At the PBEsol level, orthorhombic Al3P2As in #44 (external pressure of 1 GPa) (remark: without LO-TO splitting) shows a top zone-centre optical mode of 438 1/cm. According to PBEsol, cubic potassium hexafluorophosphate in #225 has a theoretical electronic band gap of 7.29 eV. According to HSE06, rhombohedral yttrium monocarbide in #166 (fixed YB cell) has a DOS near EF (about ±0.2 eV) of 0.434 states/eV per atom and a ⟨vF⟩ of 4.862 10⁵ m/s. According to r2SCAN, monoclinic intermetallic Ti4TaWAl6 in #12 (remark: without LO-TO splitting) has a top zone-centre optical mode of 345 1/cm.